At the rVV10 level, monoclinic Sb2PTe3 (space group Cm) (uniaxial strain ε = +1% along [001]) (remark: doubtful: the cells may differ in a second way, such as a distortion that only some of them made, so their differences needn't come from the stated change) shows a volume per atom of 32 Å3/atom.